Computed values

Formula	System	Method	Remark	Most stable charge state from the VBM to the CBM of 4H-SiC [e]
B on Si's site with added H near the interface of nitrided SiO2 on 4H-SiC(11-20)	1.9 Å into the 4H-SiC from interface 1	TASK	one site in one model; shallow levels aren't counted	0.00